Simulation summary

amorphous Ti60Si15O25 (a-Ti60Si15O25), melt-quenched; DFT-PBEsol (remark: a learned potential made the glass); typical distance from Si to the nearest Si 3.21 Å; typical distance from Si to the nearest O 3.10 Å; typical distance from Si to the nearest Ti 2.50 Å; typical distance from O to the nearest O 2.60 Å; typical distance from O to the nearest Ti 1.98 Å; typical distance from Ti to the nearest Ti 2.72 Å